{"compound": "TiNbSi4", "space_group": "P-1", "method": "PBEsol", "average volume per atom [Å3/atom]": 14.3}
{"compound": "RbNiBiF6", "space_group": "P3", "method": "CHGNet 0.3.0 (machine-learned potential)", "average volume per atom [Å3/atom]": 19.0}
{"compound": "Al2ZrO5", "space_group": "Cmcm", "method": "r²SCAN", "average volume per atom [Å3/atom]": 11.1}
{"compound": "Pb2GeSn", "space_group": "Pmm2", "method": "HSE06", "average volume per atom [Å3/atom]": 35.2}
{"compound": "ordered Pd5Zn0.5Hg0.5", "space_group": "C2/m", "method": "MACE-MPA-0 (machine-learned potential)", "average volume per atom [Å3/atom]": 15.8}
{"compound": "Sr2IrZn", "space_group": "Amm2", "method": "PBEsol", "average volume per atom [Å3/atom]": 26.8}
{"compound": "Zr3Au2Ga", "space_group": "P4/mmm", "method": "PBEsol", "average volume per atom [Å3/atom]": 18.6}
{"compound": "GaBNP", "space_group": "P3m1", "system": "at 2 GPa", "method": "r²SCAN-L", "average volume per atom [Å3/atom]": 11.7}
{"compound": "BaAg3Pb", "space_group": "I4mm", "method": "LDA", "average volume per atom [Å3/atom]": 25.0}
{"compound": "CsRb2InBr3Cl", "space_group": "Pm", "method": "HSE06", "average volume per atom [Å3/atom]": 42.0}
{"compound": "RhCo2Al4", "space_group": "R-3m", "method": "AM05", "average volume per atom [Å3/atom]": 13.2}
{"compound": "Ag2CuGeS4", "space_group": "I-4", "method": "r²SCAN", "average volume per atom [Å3/atom]": 20.7}